hexagonal C1 Ca1 F1 K1 O3 (P-6m2) | diffusion Monte Carlo on cohesion (with LDA's fixed nodes, against r2SCAN) | correction by diffusion Monte Carlo to the cohesive energy -0.08 eV per atom